compound; space group; system; functional; remark; result
theta-aluminum(III) oxide; C2/m; Ar at an interstitial site (Ar_{i}), in the lowest form on its migration path; r²SCAN; not checked against measurements; relaxation volume of the defect with charge 0 18.6 Å^3
HfSiO4; I41/amd; N on O's site next to P on Si's site, in its lowest form at each charge; DD-r2SCAN; not checked against measurements; "relaxation volume ΔV_rel of the +1 charge state, Fermi energy at the valence band edge 0.4 Å^3; relaxation volume (charge state +1, electron reservoir at the CBM) 4.3 Å^3"
cubic diamond (carbon); -; Al-Al pair (Al_{C}–Al_{C}), in its lowest form at each charge; r²SCAN; -; "relaxation volume of the defect with charge 0 16.6 Å^3; biaxial strain coefficient of the formation energy, (001) plane, tensile strain positive, charge state q = 0 -834 meV/%; dE_f/dε for uniaxial stress ∥ [110] (ε > 0 in tension, q = 0, min. over orientations) -550 meV/%; strain sensitivity of the defect formation energy under [110] uniaxial tensile stress, signed maximum over orientations (q = 0) -272 meV/%"
β-gallium sesquioxide; -; Hf-N pair (Hf_{Ga}–N_{O}), in its lowest form at each charge; HSE06; not checked against measurements; "relaxation volume of the defect with charge 0 10.5 Å^3; biaxial strain coefficient of the formation energy, (001) plane, tensile strain positive, charge state q = 0 -177 meV/%; ∂E_form/∂ε for [100] uniaxial loading with free lateral relaxation, tensile strain positive, charge 0 -42 meV/%"
monoclinic HfO2; P21/c; Ca on Hf's site next to a vacancy of O, in its lowest form at each charge; r²SCAN; not checked against measurements; "relaxation volume of the defect with charge 0 5.6 Å^3; biaxial strain coefficient of the formation energy, (001) plane, tensile strain positive, charge state q = 0 -93 meV/%; ∂E_form/∂ε for [100] uniaxial loading with free lateral relaxation, tensile strain positive, charge 0 -40 meV/%"
wurtzite aluminium nitride; P6_3mc; S-S pair (S_{N}–S_{N}), in its lowest form at each charge; r²SCAN; "the pair may not be bound; not checked against measurements"; "relaxation volume ΔV_rel of the +1 charge state, Fermi energy at the valence band edge 27.1 Å^3; relaxation volume (charge state +1, electron reservoir at the CBM) 33.8 Å^3; biaxial strain coefficient of the formation energy ((001) plane, tensile strain positive) in charge state +1, Fermi energy at the valence-band maximum -391 meV/%; strain derivative of the defect formation energy for uniaxial stress along [100] (tensile strain positive), charge state +1, E_F at the VBM, minimum over defect orientations -140 meV/%; max. dE_f/dε over orientations (uniaxial stress ∥ [100], tensile ε > 0, q = +1, E_F = E_VBM) -138 meV/%"
ordered Hf0.5Zr0.5O2; Pc; Si-Si pair (Si_{Hf}–Si_{Hf}), an ordered alloy, in its lowest form at each charge; HSE06; not checked against measurements; "relaxation volume of the defect with charge 0 -8.6 Å^3; biaxial strain coefficient of the formation energy, (001) plane, tensile strain positive, charge state q = 0 -9 meV/%; ∂E_form/∂ε for [100] uniaxial loading with free lateral relaxation, tensile strain positive, charge 0 -119 meV/%"
alpha-quartz GeO2; P3121; Al on Ge's site next to Y on Ge's site, in its lowest form at each charge; HSEsol; "the pair may not be bound; not checked against measurements"; "relaxation volume ΔV_rel of the -2 charge state, Fermi energy at the valence band edge 17.8 Å^3; relaxation volume (charge state -2, electron reservoir at the CBM) 3.6 Å^3; biaxial strain coefficient of the formation energy ((001) plane, tensile strain positive) in charge state -2, Fermi energy at the valence-band maximum -82 meV/%; strain derivative of the defect formation energy for uniaxial stress along [100] (tensile strain positive), charge state -2, E_F at the VBM, minimum over defect orientations -47 meV/%; max. dE_f/dε over orientations (uniaxial stress ∥ [100], tensile ε > 0, q = -2, E_F = E_VBM) 0 meV/%"
zinc-blende indium monophosphide; F-43m; substitutional Ir impurity at the In site (Ir_{In}), in its lowest form at each charge; HSE06; the spin is unsure; "relaxation volume ΔV_rel of the -1 charge state, Fermi energy at the valence band edge -15.2 Å^3; relaxation volume (charge state -1, electron reservoir at the CBM) -29.3 Å^3; biaxial strain coefficient of the formation energy ((001) plane, tensile strain positive) in charge state -1, Fermi energy at the valence-band maximum 61 meV/%; linear coefficient of E_f(ε) for uniaxial stress in the [110] direction, ε > 0 in tension, charge state -1, ε_F at the VBM 30 meV/%"
bromellite (beryllium monoxide); -; Li-H pair (Li_{Be}–H_{i}), in its lowest form at each charge; r²SCAN; not checked against measurements; "relaxation volume of the defect with charge 0 6.9 Å^3; biaxial strain coefficient of the formation energy, (001) plane, tensile strain positive, charge state q = 0 -181 meV/%; dE_f/dε for uniaxial stress ∥ [100] (ε > 0 in tension, q = 0, min. over orientations) -72 meV/%; strain sensitivity of the defect formation energy under [100] uniaxial tensile stress, signed maximum over orientations (q = 0) -66 meV/%"
zinc-blende gallium monoarsenide; -; Te-vacancy pair (Te_{As}–V_{As}), in the lowest form on its migration path; HSE06; "a rival form or path lies close; the same calculation in r2SCAN missed its lab check"; "relaxation volume ΔV_rel of the -2 charge state, Fermi energy at the valence band edge 1.0 Å^3; relaxation volume (charge state -2, electron reservoir at the CBM) -36.5 Å^3"
sinoite (disilicon dinitride oxide); -; Cl at an interstitial site (Cl_{i}), in the lowest form on its migration path; HSE06; not checked against measurements; "relaxation volume ΔV_rel of the +1 charge state, Fermi energy at the valence band edge 5.7 Å^3; relaxation volume (charge state +1, electron reservoir at the CBM) 15.0 Å^3"
4H-carborundum; P6_3mc; P-C pair (P_{Si}–C_{i}), in its lowest form at each charge; r²SCAN; not checked against measurements; "relaxation volume ΔV_rel of the -1 charge state, Fermi energy at the valence band edge 10.4 Å^3; relaxation volume (charge state -1, electron reservoir at the CBM) 10.0 Å^3; biaxial strain coefficient of the formation energy ((001) plane, tensile strain positive) in charge state -1, Fermi energy at the valence-band maximum -339 meV/%; strain derivative of the defect formation energy for uniaxial stress along [100] (tensile strain positive), charge state -1, E_F at the VBM, minimum over defect orientations -234 meV/%; max. dE_f/dε over orientations (uniaxial stress ∥ [100], tensile ε > 0, q = -1, E_F = E_VBM) 61 meV/%"
ruthenium monoaluminide; Pm-3m; Ru vacancy (V_{Ru}) diffusion, self-diffusion; r²SCAN; -; "ground-state relaxation volume -1.7 Å^3; transition-state relaxation volume 1.9 Å^3"
scandium trialuminide; Pm-3m; Br bound to the Al vacancy, Br next to 4 Sc and 8 Al; r²SCAN; rough, from a coarse k-mesh; relaxation volume 12.4 Å^3
CuAu-I ordered In0.5Ga0.5As; -; Te-vacancy pair (Te_{As}–V_{Ga}), an ordered alloy, in its lowest form at each charge; DD-r2SCAN; not checked against measurements; "relaxation volume ΔV_rel of the -1 charge state, Fermi energy at the valence band edge -1.7 Å^3; relaxation volume (charge state -1, electron reservoir at the CBM) -17.7 Å^3; biaxial strain coefficient of the formation energy ((001) plane, tensile strain positive) in charge state -1, Fermi energy at the valence-band maximum 3 meV/%; lower limit over orientations of the formation energy vs. tensile strain slope, [100] uniaxial stress in the tetragonal setting, charge -1, Fermi energy at the valence band edge -8 meV/%; max ∂E_form/∂ε for uniaxial stress along tetragonal [100], tension positive, maximum taken over orientations, charge state q = -1, ε_F = VBM 11 meV/%"
baddeleyite (zirconium(IV) oxide); -; Mg-N pair (Mg_{Zr}–N_{O}), in its lowest form at each charge; r²SCAN; not checked against measurements; relaxation volume of the defect with charge 0 1.7 Å^3
zinc-blende gallium monophosphide; F-43m; substitutional Sn impurity at the P site (Sn_{P}), in its lowest form at each charge; r²SCAN; not checked against measurements; "relaxation volume of the defect with charge 0 15.6 Å^3; biaxial strain coefficient of the formation energy, (001) plane, tensile strain positive, charge state q = 0 -98 meV/%; dE_f/dε for uniaxial stress ∥ [110] (ε > 0 in tension, q = 0, min. over orientations) -70 meV/%; strain sensitivity of the defect formation energy under [110] uniaxial tensile stress, signed maximum over orientations (q = 0) -26 meV/%"
zinc-blende ZnSe; F-43m; vacancy-vacancy pair (V_{Se}–V_{Se}), in its lowest form at each charge; DD-r2SCAN; "the pair may not be bound; not checked against measurements"; "relaxation volume ΔV_rel of the +4 charge state, Fermi energy at the valence band edge 55.4 Å^3; relaxation volume (charge state +4, electron reservoir at the CBM) 100.3 Å^3; min. slope of formation energy vs. (001) biaxial tensile strain across orientational variants of the defect, q = +4, E_F = VBM -192 meV/%; biaxial strain coefficient of the defect formation energy ((001) plane, tensile positive), highest value over all orientations, charge state +4, Fermi energy at the valence-band edge -188 meV/%; strain derivative of the defect formation energy for uniaxial stress along [110] (tensile strain positive), charge state +4, E_F at the VBM, minimum over defect orientations -102 meV/%; max. dE_f/dε over orientations (uniaxial stress ∥ [110], tensile ε > 0, q = +4, E_F = E_VBM) -88 meV/%"
zirconium disilicide; Cmcm; S bound to the Si vacancy, the lowest of the inequivalent Si sites, S next to 8 Si and 4 Zr; r²SCAN; rough, from a coarse k-mesh; relaxation volume 3.2 Å^3
Ta; Im-3m; interstitial Ar, most stable site, Ar next to 6 Ta; r²SCAN; rough, from a coarse k-mesh; relaxation volume 20.8 Å^3
cubic BAs; -; Cu on B's site, in its lowest form at each charge; DD-r2SCAN; not checked against measurements; "relaxation volume ΔV_rel of the -2 charge state, Fermi energy at the valence band edge 11.3 Å^3; relaxation volume (charge state -2, electron reservoir at the CBM) 13.3 Å^3; biaxial strain coefficient of the formation energy ((001) plane, tensile strain positive) in charge state -2, Fermi energy at the valence-band maximum -157 meV/%; linear coefficient of E_f(ε) for uniaxial stress in the [110] direction, ε > 0 in tension, charge state -2, ε_F at the VBM -77 meV/%"
rutile tin(IV) oxide; -; Al-In pair (Al_{Sn}–In_{Sn}), in its lowest form at each charge; HSE06; "the pair may not be bound; not checked against measurements"; "relaxation volume ΔV_rel of the -2 charge state, Fermi energy at the valence band edge -2.2 Å^3; relaxation volume (charge state -2, electron reservoir at the CBM) -19.8 Å^3; biaxial strain coefficient of the formation energy ((001) plane, tensile strain positive) in charge state -2, Fermi energy at the valence-band maximum 4 meV/%; linear coefficient of E_f(ε) for uniaxial stress in the [100] direction, ε > 0 in tension, charge state -2, ε_F at the VBM 1 meV/%"
rhombohedral lanthanum aluminium oxide; -; substitutional Ti impurity at the Al site (Ti_{Al}), in its lowest form at each charge; r²SCAN; "rough, as the host's stress is far from linear; not checked against measurements"; "relaxation volume ΔV_rel of the +1 charge state, Fermi energy at the valence band edge 5.7 Å^3; relaxation volume (charge state +1, electron reservoir at the CBM) 4.7 Å^3; biaxial strain coefficient of the formation energy ((001) plane, tensile strain positive) in charge state +1, Fermi energy at the valence-band maximum -118 meV/%; linear coefficient of E_f(ε) for uniaxial stress in the [100] direction, ε > 0 in tension, charge state +1, ε_F at the VBM -26 meV/%"